First-principles data

beta-trisilicon tetranitride, titanium interstitial, ground-state structure at each charge state q by DD-r2SCAN (remark: the supercell may bias an open shell's anisotropy; not checked against measurements) → lowest of the three principal elastic dipole components, charge +1, Fermi level pinned to the VBM (positive = lattice dilation) 3.5 eV, intermediate principal value of the elastic dipole tensor (positive = expansive) for charge state +1, Fermi level at the VBM 5.4 eV, most positive principal value of the elastic dipole tensor for charge state +1, Fermi level pinned at the VBM (positive for an expansive defect) 5.4 eV
m-zirconium oxide, germanium-vacancy pair (Ge_Zr–V_O), ground-state structure at each charge state q by HSE06 (remark: not checked against measurements) → lowest of the three principal elastic dipole components, charge +2, Fermi level pinned to the VBM (positive = lattice dilation) -11.6 eV, intermediate principal value of the elastic dipole tensor (positive = expansive) for charge state +2, Fermi level at the VBM -6.5 eV, most positive principal value of the elastic dipole tensor for charge state +2, Fermi level pinned at the VBM (positive for an expansive defect) 7.5 eV
diamond cubic elemental silicon (No. 227), tin-carbon pair (Sn_Si–C_i), ground-state structure at each charge state q by DD-r2SCAN → lowest of the three principal elastic dipole components, charge +1, Fermi level pinned to the VBM (positive = lattice dilation) 1.2 eV, intermediate principal value of the elastic dipole tensor (positive = expansive) for charge state +1, Fermi level at the VBM 13.9 eV, most positive principal value of the elastic dipole tensor for charge state +1, Fermi level pinned at the VBM (positive for an expansive defect) 22.9 eV
HfZrO4 (Pc), Ge on Hf's site, an ordered alloy, in its lowest form at each charge by r2SCAN (remark: not checked against measurements) → lowest of the three principal elastic dipole components, charge -2, Fermi level pinned to the VBM (positive = lattice dilation) 9.1 eV, intermediate principal value of the elastic dipole tensor (positive = expansive) for charge state -2, Fermi level at the VBM 12.7 eV, most positive principal value of the elastic dipole tensor for charge state -2, Fermi level pinned at the VBM (positive for an expansive defect) 17.6 eV
zinc-blende SiGe (No. 216), gallium-vacancy pair (Ga_Si–V_Si), ordered alloy, lowest-energy configuration for each charge state by r2SCAN (remark: not checked against measurements) → minimum principal component of the elastic dipole tensor for q = 0 (positive = expansive) -11.4 eV, second-largest principal component of the elastic dipole tensor for charge state 0 (positive if the defect expands the lattice) -4.4 eV, maximum eigenvalue of the elastic dipole tensor P_ij for q = 0 (positive = expansive) 2.1 eV
hexagonal La2O3 (P-3m1), Si on La's site next to interstitial H, in its lowest form at each charge by HSE06 (remark: not checked against measurements) → lowest of the three principal elastic dipole components, charge -2, Fermi level pinned to the VBM (positive = lattice dilation) 3.6 eV, intermediate principal value of the elastic dipole tensor (positive = expansive) for charge state -2, Fermi level at the VBM 6.8 eV, most positive principal value of the elastic dipole tensor for charge state -2, Fermi level pinned at the VBM (positive for an expansive defect) 12.4 eV
cubic indium sesquioxide, indium-site sodium, ground-state structure at each charge state q by r2SCAN (remark: not checked against measurements) → lowest of the three principal elastic dipole components, charge -2, Fermi level pinned to the VBM (positive = lattice dilation) 4.7 eV, intermediate principal value of the elastic dipole tensor (positive = expansive) for charge state -2, Fermi level at the VBM 4.7 eV, most positive principal value of the elastic dipole tensor for charge state -2, Fermi level pinned at the VBM (positive for an expansive defect) 6.2 eV
theta-aluminium oxide (No. 12), hydrogen-hydrogen pair (H_i–H_i), ground-state structure at each charge state q by HSE06 (remark: the pair may not be bound; not checked against measurements) → lowest of the three principal elastic dipole components, charge -2, Fermi level pinned to the VBM (positive = lattice dilation) 4.7 eV, intermediate principal value of the elastic dipole tensor (positive = expansive) for charge state -2, Fermi level at the VBM 10.7 eV, most positive principal value of the elastic dipole tensor for charge state -2, Fermi level pinned at the VBM (positive for an expansive defect) 26.0 eV
InGaZnO4 (P2/m), interstitial Au, with its cations ordered, in the lowest form on its migration path by r2SCAN (remark: depends on the cell's size; a rival form or path lies close; not checked against measurements) → lowest of the three principal elastic dipole components, charge +1, Fermi level pinned to the VBM (positive = lattice dilation) 21.0 eV, intermediate principal value of the elastic dipole tensor (positive = expansive) for charge state +1, Fermi level at the VBM 29.1 eV, most positive principal value of the elastic dipole tensor for charge state +1, Fermi level pinned at the VBM (positive for an expansive defect) 36.0 eV
hexagonal close-packed titanium, zinc substitutional by r2SCAN (remark: the same calculation in PBEsol missed its lab check) → lowest principal elastic dipole moment (positive sign: defect expands the lattice) -3.4 eV, P_2, elastic dipole tensor eigenvalue with P_1 ≤ P_2 ≤ P_3 (positive for expansion) -3.4 eV, largest eigenvalue of the defect force-dipole tensor (positive when the defect expands the lattice) -2.0 eV
zinc-blende ZnTe, hydrogen interstitial, ground-state structure at each charge state q by DD-r2SCAN (remark: not checked against measurements) → lowest of the three principal elastic dipole components, charge -1, Fermi level pinned to the VBM (positive = lattice dilation) 0.6 eV, intermediate principal value of the elastic dipole tensor (positive = expansive) for charge state -1, Fermi level at the VBM 1.9 eV, most positive principal value of the elastic dipole tensor for charge state -1, Fermi level pinned at the VBM (positive for an expansive defect) 2.2 eV
4H-carborundum, nitrogen-oxygen pair (N_i–O_i), ground-state structure at each charge state q by DD-r2SCAN (remark: not checked against measurements) → lowest of the three principal elastic dipole components, charge -1, Fermi level pinned to the VBM (positive = lattice dilation) 16.4 eV, intermediate principal value of the elastic dipole tensor (positive = expansive) for charge state -1, Fermi level at the VBM 17.3 eV, most positive principal value of the elastic dipole tensor for charge state -1, Fermi level pinned at the VBM (positive for an expansive defect) 41.0 eV